Simulation summary

compound	space group	functional	volume [Å³ per atom]
AlTlCu2Se4	I-42m	DFT (r2SCAN)	24
Sn2In3AlS2	C2	DFT (r2SCAN)	29